Computed values

When hcp Ru(0001) with an ordered adlayer of one O atom per primitive surface cell (primitive surface cell) is calculated with r2SCAN (remark: the layer's order was imposed), the mean Ru-O bond length between added atoms and the substrate is 1.96 Å.
When hcp Ru(10-11) substrate with a thin melt-and-quench SiO2 coating (layer of 40 atoms per nm², mean of 2 samples, cut with its top layer 0.34 Å above the next, 105 Å² surface cell) is calculated with r2SCAN (remark: a learned potential made the layer), the mean Ru-O bond length between added atoms and the substrate is 2.16 Å and the mean Ru-Si bond length between added atoms and the substrate is 2.62 Å.